{"compound": "Bi₃Se₃O (0001)", "space_group": "P6₃/m, #176", "system": "thickness t = 6.0 Å", "method": "r2SCAN", "mean distance to the nearest neighbour [Å]": 2.470, "distance between the film's outermost nuclei [Å]": 2.961, "shortest distance between two atoms [Å]": 2.214}
{"compound": "Rh2In2Sn", "space_group": "P4/mbm", "system": "(100) surface, 3.5 Å film", "method": "r2SCAN", "mean distance to the nearest neighbour [Å]": 2.563, "distance between the film's outermost nuclei [Å]": 2.521, "shortest distance between two atoms [Å]": 2.464}
{"compound": "B₃N₂As (100)", "space_group": "I-4m2, #119", "system": "thickness t = 8.5 Å", "method": "r2SCAN", "mean distance to the nearest neighbour [Å]": 1.626, "distance between the film's outermost nuclei [Å]": 7.900, "shortest distance between two atoms [Å]": 1.493}
{"compound": "CrB-type TaB (100)", "system": "thickness t = 6.5 Å", "method": "r2SCAN", "mean distance to the nearest neighbour [Å]": 2.072, "distance between the film's outermost nuclei [Å]": 4.822, "shortest distance between two atoms [Å]": 1.786}